Simulation summary

formula	space group	system	functional	result
ferroelectric LiNbO3	R3c	Re_{Nb}	HSE06	distance between Re and its nearest neighbor O in the +2 charge state 1.76 Å; magnitude of the Re displacement from its lattice site for defect charge +2 0.08 Å; distance between Re and its nearest neighbor O in the +1 charge state 1.76 Å; magnitude of the Re displacement from its lattice site for defect charge +1 0.08 Å; distance between Re and its nearest neighbor O in the 0 charge state 1.86 Å; magnitude of the Re displacement from its lattice site for defect charge 0 0.10 Å
YAG (Y3Al5O12)	Ia-3d	Re_{Al}, on the 16a site with 6 O neighbours at a mean 1.92 Å	HSE06	distance between Re and its nearest neighbor O in the -2 charge state 2.11 Å; magnitude of the Re displacement from its lattice site for defect charge -2 0.35 Å